Computed values

Ta2O5 in the amorphous state, reaction Ta-O + HF → Ta-F + H-O of one molecule with one Ta-O bond, representative scissile bond of 1.84 Å, attacked Ta center 6-fold coordinated by O, departing O 2-fold by Ta with a bond angle of 145°
functional: r2SCAN+rVV10
remark: not checked against measurements; a learned potential made the glass; the search is unsure in glasses with a metal
relative energy ΔE of the reactant complex (free gas + empty glass = 0): -0.17 eV

ZrO2 in the amorphous state, reaction Zr-O + H2 → Zr-H + H-O of one molecule with one Zr-O bond, for one 2.01 Å Zr–O bond chosen for its low-energy transition state, attacked Zr coordinated by 7 O, leaving O by 2 Zr, Zr–O–Zr angle 150°
functional: r2SCAN+rVV10
remark: not checked against measurements; a learned potential made the glass; the search is unsure in glasses with a metal
relative energy ΔE of the reactant complex (free gas + empty glass = 0): 0.27 eV

hydrogenated amorphous silicon carbonitride (SiCN:H) with 39% H (modelled as Si36N22C28H54), reaction Si-H + HCl → Si-Cl + H2 of one molecule with one Si-H bond, at one 1.5 Å bond picked for a low transition state, with the attacked Si bonded to 1 H, 2 N and 1 C, and the leaving H to 1 Si
functional: r2SCAN on r2SCAN+rVV10 geometries
remark: not checked against measurements; the glass is a bond-switching model
relative energy ΔE of the reactant complex (free gas + empty glass = 0): 0.62 eV

amorphous MgSiO3, reaction Mg-O + H2O → Mg-OH + H-O of one molecule with one Mg-O bond, at one 1.97 Å bond picked for a low transition state and for a low product, with the attacked Mg bonded to 4 O, and the leaving O to 1 Si and 2 Mg at angles of 91° and 141° to the bond
functional: r2SCAN on r2SCAN+rVV10 geometries
remark: not checked against measurements; a learned potential made the glass; other bonds change too; the search is unsure in glasses with a metal
relative energy ΔE of the reactant complex (free gas + empty glass = 0): -1.35 eV

FSG (SiOF) with 7 at.% F (modeled as Si36F8O68), reaction Si-F + H2O → Si-OH + HF of one molecule with one Si-F bond, cleavage of one 1.58 Å bond chosen for a low-lying transition state, between an attacked Si bonded to 1 F and 3 O and a leaving F bonded to 1 Si
functional: r2SCAN on r2SCAN+rVV10 geometries
remark: not checked against measurements; the glass is a bond-switching model
relative energy ΔE of the reactant complex (free gas + empty glass = 0): 0.44 eV

Si28B24N54C8H10 model of amorphous SiBCN with 8 at.% hydrogen, reaction Si-C + H2 → Si-H + H-C of one molecule with one Si-C bond, single typical site: bond length 1.9 Å, Si under attack with 2 N and 2 C neighbors, departing C with 2 B and 2 Si neighbors and angles to the bond of 95°, 115° and 130°
functional: PBE0-D3(BJ) on r2SCAN+rVV10 geometries
remark: not checked against measurements; the glass is a bond-switching model; this glass's gap and easiest reactions may be those of defects
relative energy ΔE of the reactant complex (free gas + empty glass = 0): 1.92 eV

Al2SiO5 in the amorphous state, reaction Si-O + H2O → Si-OH + H-O of one molecule with one Si-O bond, representative scissile bond of 1.6 Å, attacked Si center 4-fold coordinated by O, departing O 2-fold by Si with a bond angle of 137°
functional: r2SCAN on r2SCAN+rVV10 geometries
remark: not checked against measurements; a learned potential made the glass; other bonds change too; the search is unsure in glasses with a metal
relative energy ΔE of the reactant complex (free gas + empty glass = 0): -0.43 eV

phosphosilicate glass with one P to eight Si (modelled as Si32P4O74), reaction Si-O + HF → Si-F + H-O of one molecule with one Si-O bond, at one 1.62 Å bond picked as typical, with the attacked Si bonded to 4 O, and the leaving O to 2 Si at an angle of 148° to the bond
functional: PBE0-D3(BJ) on r2SCAN+rVV10 geometries
remark: not checked against measurements; the glass is a bond-switching model
relative energy ΔE of the reactant complex (free gas + empty glass = 0): -0.18 eV

porous low-k organosilicate glass (SiCOH) with two methyl groups per three Si atoms (simulated as Si27C18O45H54), reaction Si-O + H2O → Si-OH + H-O of one molecule with one Si-O bond, for one representative 1.62 Å Si–O bond, attacked Si coordinated by 3 O and 1 C, leaving O by 2 Si, Si–O–Si angle 141°
functional: PBE0-D3(BJ) on r2SCAN+rVV10 geometries
remark: not checked against measurements; the glass is a bond-switching model
relative energy ΔE of the reactant complex (free gas + empty glass = 0): -0.34 eV

amorphous Si44N62H26 (a model of SiN:H at 20 at.% H concentration), reaction Si-H + CH3OH → Si-OCH3 + H2 of one molecule with one Si-H bond, r(Si–H) = 1.49 Å, one bond selected for low E_product, attacked Si CN = 1 (H) + 3 (N), leaving H CN = 1 (Si)
functional: PBE0-D3(BJ) on r2SCAN+rVV10 geometries
remark: not checked against measurements; the glass is a bond-switching model
relative energy ΔE of the reactant complex (free gas + empty glass = 0): -0.75 eV

non-crystalline SiO2 with 1 mol of OH per 6 mol of Si (simulation cell Si36O75H6), reaction Si-O + HF → Si-F + H-O of one molecule with one Si-O bond, for one 1.64 Å Si–O bond chosen for its low-energy transition state, attacked Si coordinated by 4 O, leaving O by 2 Si, Si–O–Si angle 120°
functional: rev-vdW-DF2 on r2SCAN+rVV10 geometries
remark: not checked against measurements; the glass is a bond-switching model; counted from a lower form of the glass
relative energy ΔE of the reactant complex (free gas + empty glass = 0): -0.49 eV

ZrSiO4 in the amorphous state, reaction Zr-O + H2O → Zr-OH + H-O of one molecule with one Zr-O bond, for cleavage of one 2.02 Å bond chosen for its low final-state energy, with attack on Zr bound to 6 O and the leaving O bridging 3 Zr at 92° and 159° to the cleaved bond
functional: PBE0-D3(BJ) on r2SCAN+rVV10 geometries
remark: not checked against measurements; a learned potential made the glass; other bonds change too; the search is unsure in glasses with a metal
relative energy ΔE of the reactant complex (free gas + empty glass = 0): -1.12 eV

Hf2Si2O5N2 in the amorphous state, reaction Si-N + NH3 → Si-NH2 + H-N of one molecule with one Si-N bond, for one 1.78 Å bond between the attacked Si (bound to 2 O, 2 N) and the leaving N (bound to 1 Si, 3 Hf, at 98°, 112° and 136° to the bond), selected for a low-energy transition state
functional: PBE0-D3(BJ) on r2SCAN+rVV10 geometries
remark: not checked against measurements; a learned potential made the glass; other bonds change too; the search is unsure in glasses with a metal
relative energy ΔE of the reactant complex (free gas + empty glass = 0): -0.55 eV

non-crystalline SiOₓ of composition x = 1.5 (Si44O66 cell), reaction Si-O + H2O → Si-OH + H-O of one molecule with one Si-O bond, representative scissile bond of 1.63 Å, attacked Si center 4-fold coordinated by O, departing O 2-fold by Si with a bond angle of 156°
functional: rev-vdW-DF2 on r2SCAN+rVV10 geometries
remark: not checked against measurements; the glass is a bond-switching model
relative energy ΔE of the reactant complex (free gas + empty glass = 0): -0.35 eV

hydrogenated amorphous silicon, with 10% H (modelled as H12Si108), reaction Si-H + H2 → Si-H + H2 of one molecule with one Si-H bond, at one 1.5 Å bond picked for a low product, with the attacked Si bonded to 1 H and 3 Si, and the leaving H to 1 Si
functional: PBE0-D3(BJ) on r2SCAN+rVV10 geometries
remark: not checked against measurements; a learned potential made the glass; some cells of the glass have a lower form; counted from a lower form of the glass
relative energy ΔE of the reactant complex (free gas + empty glass = 0): -0.16 eV

CaMgSi2O6 in the amorphous state, reaction Ca-O + H2O → Ca-OH + H-O of one molecule with one Ca-O bond, at one 2.24 Å bond picked for a low transition state, with the attacked Ca bonded to 5 O, and the leaving O to 1 Si, 1 Mg and 1 Ca at angles of 99° and 107° to the bond
functional: r2SCAN+rVV10
remark: not checked against measurements; a learned potential made the glass; other bonds change too; the search is unsure in glasses with a metal
relative energy ΔE of the reactant complex (free gas + empty glass = 0): -0.84 eV

Si-rich hydrogenated amorphous silicon nitride (a-SiN:H, 13 at.% H, Si52N56H16 supercell), reaction Si-Si + H2O → Si-OH + H-Si of one molecule with one Si-Si bond, one typical bond, r = 2.5 Å, attacked Si with CN_N = 3 and CN_Si = 1, leaving Si with CN_N = 3 and CN_Si = 1, leaving-atom angles to the bond 81°/109°/133°
functional: rev-vdW-DF2 on r2SCAN+rVV10 geometries
remark: not checked against measurements; the glass is a bond-switching model
relative energy ΔE of the reactant complex (free gas + empty glass = 0): -0.68 eV

boron-doped amorphous silica (4 B per 15 Si, Si30B8O72 supercell), reaction B-O + HF → B-F + H-O of one molecule with one B-O bond, one reaction site chosen for a low transition state: 1.37 Å bond, attacked B 3-fold coordinated by O, leaving O linked to 1 B and 1 Si at 124° from the bond
functional: r2SCAN on r2SCAN+rVV10 geometries
remark: not checked against measurements; the glass is a bond-switching model
relative energy ΔE of the reactant complex (free gas + empty glass = 0): -0.45 eV

Zr2Al2O7 in the amorphous state, reaction Al-O + NH3 → Al-NH2 + H-O of one molecule with one Al-O bond, for cleavage of an individual 1.85 Å Al–O bond chosen for a low-lying transition state, target Al bearing 5 O, departing O shared by 1 Al and 3 Zr at 91°, 101° and 110° to that bond
functional: PBE0-D3(BJ) on r2SCAN+rVV10 geometries
remark: not checked against measurements; a learned potential made the glass; the search is unsure in glasses with a metal
relative energy ΔE of the reactant complex (free gas + empty glass = 0): -0.43 eV

borophosphosilicate glass with a 3:2:14 molar ratio of boron to phosphorus to silicon (model composition Si28B6P4O75), reaction P=O + NH3 → P(NH2)-OH of one molecule with one P=O bond, at one representative 1.45 Å bond, attacked P with P–O bond lengths of 1.45, 1.56, 1.57 and 1.58 Å, double-bonded O bound to 1 P
functional: rev-vdW-DF2 on r2SCAN+rVV10 geometries
remark: not checked against measurements; the glass is a bond-switching model
relative energy ΔE of the reactant complex (free gas + empty glass = 0): -0.34 eV

GeO2 in the amorphous state, reaction Ge-O + HF → Ge-F + H-O of one molecule with one Ge-O bond, for one 1.77 Å Ge–O bond selected for low product energy, attacked Ge coordinated by 4 O, leaving O by 2 Ge, Ge–O–Ge angle 114°
functional: PBE0-D3(BJ) on r2SCAN+rVV10 geometries
remark: not checked against measurements; a learned potential made the glass
relative energy ΔE of the reactant complex (free gas + empty glass = 0): -0.16 eV

organosilicate glass (SiCOH) with CH2 as a quarter of its bridges (modelled as Si32C16O48H32), reaction Si-O + H2 → Si-H + H-O of one molecule with one Si-O bond, at one 1.63 Å bond picked as typical, with the attacked Si bonded to 4 O, and the leaving O to 2 Si at an angle of 144° to the bond
functional: r2SCAN on r2SCAN+rVV10 geometries
remark: not checked against measurements; the glass is a bond-switching model
relative energy ΔE of the reactant complex (free gas + empty glass = 0): -0.03 eV

amorphous HfSiO4, reaction Hf-O + NH3 → Hf-NH2 + H-O of one molecule with one Hf-O bond, at one 1.97 Å bond picked for a low transition state and for a low product, with the attacked Hf bonded to 6 O, and the leaving O to 2 Hf at an angle of 107° to the bond
functional: r2SCAN on r2SCAN+rVV10 geometries
remark: not checked against measurements; a learned potential made the glass; other bonds change too; the search is unsure in glasses with a metal
relative energy ΔE of the reactant complex (free gas + empty glass = 0): -1.48 eV

non-crystalline sp² BN, reaction B-N + H2 → B-H + H-N of one molecule with one B-N bond, one typical bond, r = 1.44 Å, θ(B–N–B) = 110°/119° to it, nearest neighbors of attacked B: 3 N, of leaving N: 3 B
functional: r2SCAN on r2SCAN+rVV10 geometries
remark: not checked against measurements; the glass is a bond-switching model
relative energy ΔE of the reactant complex (free gas + empty glass = 0): 0.05 eV

amorphous GeS2, reaction Ge-S + HF → Ge-F + H-S of one molecule with one Ge-S bond, at one 2.23 Å bond picked as typical, with the attacked Ge bonded to 4 S, and the leaving S to 2 Ge at an angle of 109° to the bond
functional: r2SCAN on r2SCAN+rVV10 geometries
remark: not checked against measurements; a learned potential made the glass
relative energy ΔE of the reactant complex (free gas + empty glass = 0): 0.11 eV

SrTiO3 in the amorphous state, reaction Ti-O + H2O → Ti-OH + H-O of one molecule with one Ti-O bond, attack on Ti in one TiO4 unit, breaking a representative 1.78 Å bond to O with 1 Ti and 3 Sr neighbors at 99°, 108° and 133° to that bond
functional: PBE0-D3(BJ) on r2SCAN+rVV10 geometries
remark: not checked against measurements; a learned potential made the glass; other bonds change too; the search is unsure in glasses with a metal
relative energy ΔE of the reactant complex (free gas + empty glass = 0): -0.68 eV

amorphous carbon-doped silicon oxide (SiCOH) with a methyl/Si molar ratio of one third (represented by Si30C10O55H30), reaction Si-O + HF → Si-F + H-O of one molecule with one Si-O bond, one site picked for a low-lying TS, d(Si–O) = 1.64 Å, ∠Si–O–Si = 124°, attacked Si bound to 3 O + 1 C, leaving O to 2 Si
functional: PBE0-D3(BJ) on r2SCAN+rVV10 geometries
remark: not checked against measurements; the glass is a bond-switching model
relative energy ΔE of the reactant complex (free gas + empty glass = 0): -0.35 eV

TiO2 in the amorphous state, reaction Ti-O + NH3 → Ti-NH2 + H-O of one molecule with one Ti-O bond, for one 1.78 Å Ti–O bond chosen for its low-energy transition state, attacked Ti coordinated by 5 O, leaving O by 2 Ti, Ti–O–Ti angle 131°
functional: PBE0-D3(BJ) on r2SCAN+rVV10 geometries
remark: not checked against measurements; a learned potential made the glass; the search is unsure in glasses with a metal
relative energy ΔE of the reactant complex (free gas + empty glass = 0): -0.58 eV

MgAl2O4 in the amorphous state, reaction Mg-O + H2O → Mg-OH + H-O of one molecule with one Mg-O bond, at one 2.27 Å bond chosen for a low-lying TS, where the attacked Mg has 5 O neighbors and the leaving O has 2 Al and 2 Mg, at 86°, 89° and 127° to the bond
functional: PBE0-D3(BJ) on r2SCAN+rVV10 geometries
remark: not checked against measurements; a learned potential made the glass; other bonds change too; the search is unsure in glasses with a metal
relative energy ΔE of the reactant complex (free gas + empty glass = 0): -0.21 eV

Si2N2O in the amorphous state, reaction Si-O + NH3 → Si-NH2 + H-O of one molecule with one Si-O bond, for one representative 1.61 Å Si–O bond, attacked Si coordinated by 3 O and 1 N, leaving O by 2 Si, Si–O–Si angle 122°
functional: r2SCAN on r2SCAN+rVV10 geometries
remark: not checked against measurements; a learned potential made the glass; other bonds change too
relative energy ΔE of the reactant complex (free gas + empty glass = 0): 0.48 eV

hydrogenated amorphous silicon carbide (SiC:H) with 42% H (modelled as Si40C44H60), reaction Si-H + NH3 → Si-NH2 + H2 of one molecule with one Si-H bond, at one 1.5 Å bond picked for a low transition state, with the attacked Si bonded to 1 H and 3 C, and the leaving H to 1 Si
functional: rev-vdW-DF2 on r2SCAN+rVV10 geometries
remark: not checked against measurements; the glass is a bond-switching model
relative energy ΔE of the reactant complex (free gas + empty glass = 0): -0.20 eV

amorphous HfO2, reaction Hf-O + H2O → Hf-OH + H-O of one molecule with one Hf-O bond, at one 2.48 Å bond picked as typical, with the attacked Hf bonded to 7 O, and the leaving O to 3 Hf at angles of 96° and 138° to the bond
functional: r2SCAN+rVV10
remark: not checked against measurements; a learned potential made the glass; other bonds change too; the search is unsure in glasses with a metal; includes a lasting rearrangement of the glass
relative energy ΔE of the reactant complex (free gas + empty glass = 0): 2.72 eV